Computed values

Calculations on the carbon interstitial (C_i) in the vicinity of the SiO2–4H-SiC(11-20) interface (in SiO2 (amorphous), d = 0.9 Å from interface 1, bonded neighbours 1 C + 2 Si and 1 C + 2 Si in charge states +2 and -2, respectively) with TASK (remark: one site in one model; includes a wider rearrangement of the stack; its depth differs with its charge; the same calculation in HSE06 missed its lab check) yield an effective correlation energy U (charge +1) of 0.35 eV.
Calculations on an O atom (bonded to 1 In, 2 Ga and 1 Zn at 1.85 to 2.44 Å) in amorphous InGaZnO_x (In/Ga/Zn molar ratio 1/2/1) (quenched, defect-free, sample ID 1) with HSE06 on r2SCAN geometries (remark: such values missed their lab check; a learned potential made the glass; the sign means little, as η is near 1) yield a quadrupole coupling C_Q of ¹⁷O of -3.41 MHz.
With RPBE//rev-vdW-DF2, we obtain for CO adsorbed on Ru/Si-terminated CsCl-type RuSi(110) (remark: the same calculation in rev-vdW-DF2 missed its lab check on binding energies) a harmonic free energy of adsorption at 10 Pa (200 °C) of -0.24 eV, a harmonic free energy of adsorption at 10 Pa (300 °C) of -0.01 eV and a harmonic free energy of adsorption at 10 Pa (400 °C) of 0.22 eV.
With ωB97M-V//ωB97X-D3(BJ), we obtain for the gas-phase EI fragmentation pathway TaH4 + e⁻ → TaH3 + H⁺ + 2e⁻ (remark: not checked against measurements) a thermochemical threshold energy at 0 K of 16.50 eV.
Calculations on an O atom (bonded to 3 In and 1 Zn at 2.05 to 2.22 Å) in a-InGaZnO4 model prepared by cooling at 270 K/ps (quenched, defect-free, sample ID 4) with HSE06 on r2SCAN geometries (remark: such values missed their lab check; a learned potential made the glass) yield a quadrupole coupling C_Q of ¹⁷O of 1.73 MHz.
With optB88-vdW//rev-vdW-DF2, we obtain for IrF2 adsorbed on Ir(211) precovered with 3.7 N per nm² (1.09 nm² cell) (remark: the same calculation in rev-vdW-DF2 missed its lab check on clean surfaces; an adsorbed state may be short-lived) a formation energy (against Ir(s), HF(g) and H2(g)) of 0.37 eV and a change in adsorption energy from the clean surface (positive if weaker) of 0.31 eV.
Calculations on the aqueous cleavage of the Si-Si bond of SiH(OH)-SiH2 in the ring SiH(OH)(SiH2)3 (a cluster model of amorphous silicon) by water (pure water, 3 explicit water molecules added, direct reaction, no adduct formed) with ωB97M-V/C-PCM//B3LYP-D4 (remark: this method missed its lab check) yield a Gibbs energy barrier at 25 °C (largest rise from the reactants or any minimum reached first) of 67.8 kJ/mol and a log10 of the Eyring rate per bond in s⁻¹ (25 °C, in pure water) of 0.9.
With r2SCAN+rVV10//rev-vdW-DF2, we obtain for the reaction CH2CCH* → CH2* + CHC* on Si-terminated NiSi2(111) (remark: not checked against measurements) a reaction energy (each species adsorbed separately) of 1.25 eV.
With TASK on r2SCAN+rVV10 geometries, we obtain for a shorted KNbO3 FeCAP (P4mm phase, (001) orientation) with SrO-terminated SrNbO3(001) on both sides (17 cation layers, NbO2-terminated, cubic perovskite SrNbO3 strained to match the film, abrupt interfaces, single domain) (remark: not checked against measurements; sensitive to the k-mesh; carriers spilled into the film in r2SCAN+rVV10, so barriers and fields reflect a pinned band edge, not the interface; rough, as the potential in the film isn't linear) an out-of-plane electric field in the film (negative if it opposes the polarization) of 0.3 MV/cm.
Calculations on the ligand transfer F* + BCl3 → Cl* + BFCl2, which hands Cl to a top Ga atom (originally bonded to 5 F) on GaF3(01-12) at its fivefold site (2.01 nm² cell) with rev-vdW-DF2//r2SCAN+rVV10 (remark: r2SCAN+rVV10 missed its lab check on barriers; a lower path may exist; the ligand ends on another atom; the saddle may be that of another motion) yield an overall barrier (largest rise from any state to a later one, desorption included) of 0.13 eV.
With PBEsol, we obtain for diffusion of the As(Si)-V(Si) complex in C54-TiSi2 (path: the lowest for long-range travel along one line) (remark: a rival form or path lies close; not checked against measurements) a migration volume (positive if pressure raises the barrier) of 3.7 Å³, a slope of the migration barrier with tensile biaxial strain in the (001) plane of -63 meV/% and a slope of the migration barrier with tensile strain under uniaxial stress along [100] of -21 meV/%.
With r2SCAN-D4/SMD//B3LYP-D4, we obtain for the cleavage by aqueous H3PO4 of the Si-O bond of the Si(OH)2-O unit in cyclic Si(OH)2O(SiH2O) (a model cluster for strained SiO2) (3 additional explicit water molecules, 1 M etchant, associative mechanism) (remark: this method missed its lab check; the change with temperature is unreliable) a log10 of the Eyring rate per bond in s⁻¹ (80 °C, 1 mol/L of etchant) of 8.6 and a log10 of the Eyring rate per bond in s⁻¹ (160 °C, 1 mol/L of etchant) of 7.4.
Calculations on the aqueous equilibrium [WO2Cl(OH)2(H2O)]⁻ ⇌ [WO2Cl(OH)3]²⁻ + H⁺ with ωB97M-V/C-PCM//B3LYP-D4 with no outer waters and a literature proton hydration energy (remark: the same calculation in ωB97M-V/SMD missed its lab check) yield a pKa at 25 °C of 10.4.
Calculations on a pseudomorphic W film on Ti(0001) with rev-vdW-DF2 (remark: the same calculation in r2SCAN+rVV10 missed its lab check on wetting; the slab's magnetism may be an artefact) yield an energy per atom to add monolayer 1 from the unstrained bulk metal (negative if it wets) of 0.64 eV, an energy per atom to add monolayer 2 from the unstrained bulk metal of 0.31 eV, an energy per atom to add monolayer 3 from the unstrained bulk metal of 0.37 eV, a change in surface energy from the first monolayer, against the bulk metal of 1.40 J/m², a binding energy per atom of the first monolayer against free atoms (positive if bound) of 8.09 eV and an energy per atom to bury the first monolayer under the substrate's top layer of -0.44 eV.
Calculations on the Ag-doped Σ9 (221)[1-10] symmetric tilt grain boundary in fcc Cu (substitutional (Cu replaced), solute loading 1.3 atoms per nm²) with r2SCAN yield a shortest Ag-Cu distance of 2.45 Å, a Bader charge of the Ag solute of -0.09 e and an expansion normal to the boundary, relative to the clean one of 0.04 Å.
With a collision-limit estimate on ωB97M-V//PBE0-D3(BJ), we obtain for the gas-phase reaction RuCl → Ru + Cl (remark: not checked against measurements; unsure, as CCSD(T) disagrees; spin-orbit coupling is treated only roughly) a log10 of an upper bound on the high-pressure rate constant in s⁻¹ (200 °C) of -25.7, a log10 of an upper bound on the high-pressure rate constant in s⁻¹ (300 °C) of -18.6 and a log10 of an upper bound on the high-pressure rate constant in s⁻¹ (400 °C) of -13.6.